crystal	space group	system	theory	remark	result
monoclinic gallium sesquioxide	-	Mo substituting for Ga, tetrahedral Ga site, charge state +1, 2 unpaired electrons, free-carrier scattering excluded, 1×10²⁰ cm⁻³ defects	r2SCAN + T-matrix and Boltzmann transport	this method missed its lab check on dopants that give free carriers; the defect's scattering is probably a little low; leaves out scattering by the defect's spin or reorientation; the longest shear waves are probably too slow	mean phonon-defect scattering rate (1 THz) 2.5 ns⁻¹
MgO	Fm-3m	interstitial Na, charge +1, no free-carrier scattering, 1e20 defects/cm³	PBEsol (partly with r2SCAN force constants) + T-matrix and Boltzmann transport	the same calculation in r2SCAN missed its lab check on dopants that give free carriers; the defect's scattering is probably a little low	mean phonon-defect scattering rate (2 THz) 1300 ns⁻¹; mean phonon-defect scattering rate (3 THz) 450 ns⁻¹; mean phonon-defect scattering rate (4 THz) 290 ns⁻¹; mean phonon-defect scattering rate (6 THz) 290 ns⁻¹; mean phonon-defect scattering rate (8 THz) 170 ns⁻¹; mean phonon-defect scattering rate (12 THz) 290 ns⁻¹
monoclinic hafnium(IV) oxide	P21/c	As substituting for O, threefold-coordinated O site, charge state +5, As relaxed off-site into an interstitial–vacancy-like configuration, free-carrier scattering neglected, defect concentration 1×10²⁰ cm⁻³	PBEsol (partly with r2SCAN force constants) + T-matrix and Boltzmann transport	the same calculation in r2SCAN missed its lab check on dopants that give free carriers; the defect's scattering is probably a little low; the host's anharmonic force constants fit less well than usual	mean phonon-defect scattering rate (1.5 THz) 27 ns⁻¹; mean phonon-defect scattering rate (2 THz) 98 ns⁻¹; mean phonon-defect scattering rate (3 THz) 140 ns⁻¹; mean phonon-defect scattering rate (4 THz) 160 ns⁻¹; mean phonon-defect scattering rate (6 THz) 190 ns⁻¹; mean phonon-defect scattering rate (8 THz) 190 ns⁻¹